Computed values

* Ti5C2N3 (space group C2/m, No. 12), tungsten at the titanium position (W_Ti) (next to 4 C and 2 N), 1 in every 15 substituted: DFT-PBE substitution energy E_sub 2.03 eV
* CaS (space group F-43m, No. 216), selenium at the sulfur position (Se_S), 1 in every 16 substituted: PBE+D3(BJ) (remark: doubtful: it includes the strain energy of another functional's geometry) substitution energy E_sub 0.53 eV
* AlInSb2 (space group P-4m2, No. 115), silicon at the aluminum position (Si_Al), -2.25% biaxial strain in the (001) plane, 1/8 doping: DFT-PBEsol substitution energy E_sub 1.14 eV
* zinc-blende AlP, gallium at the aluminum position (Ga_Al), 1 in every 16 substituted: DFT-PBEsol substitution energy E_sub 0.36 eV
* Al4SbAs3 (space group P-43m, No. 215), phosphorus at the antimony position (P_Sb), 1 in every 4 substituted: optB86b-vdW (remark: doubtful: it includes the strain energy of another functional's geometry) substitution energy E_sub -1.21 eV
* Pd2Si (space group P31m, No. 157), germanium at the silicon position (Ge_Si) (site 2 of 2), 1 in every 9 substituted: DFT-PBE substitution energy E_sub 0.65 eV
* SiGe7 (space group Amm2, No. 38), gallium at the germanium position (Ga_Ge) (site 4 of 5), 1 in every 28 substituted: optB86b-vdW (remark: doubtful: it includes the strain energy of another functional's geometry) substitution energy E_sub 0.01 eV
* PtTe (space group R-3m, No. 166), gallium at the platinum position (Ga_Pt), 1 in every 14 substituted: PET-OMat-S (machine-learned potential) substitution energy E_sub 0.69 eV
* GaInS2 (space group Pmn21, No. 31), phosphorus at the sulfur position (P_S) (next to 2 Ga and 1 In), 1 in every 16 substituted: DFT-PBEsol substitution energy E_sub 1.92 eV
* Sn4SSe7 (space group Pm, No. 6), phosphorus at the selenium position (P_Se) (site 4 of 7), 1 in every 14 substituted: DFT (LDA) (remark: doubtful: it includes the strain energy of another functional's geometry) substitution energy E_sub 1.62 eV
* W2S3Se (space group P3m1), N substituting for S (site 3 of 3), 1 in 12: PET-OMat-S+D3(BJ) (machine-learned potential) substitution energy E_sub 1.86 eV
* ZnMgO2 (space group P-4m2, No. 115), fluorine at the oxygen position (F_O), 1 in every 16 substituted: DFT-PBE (remark: doubtful) substitution energy E_sub 0.21 eV